First-principles data

Within r2SCAN, TaMo3Au2 in #38 is found to have a density of states within about 0.2 eV of the Fermi level of 0.667 states/eV per atom.
TaNbNi in #69 was studied in r²SCAN+rVV10, where its density of states within about 0.2 eV of the Fermi level equals 0.977 states/eV per atom.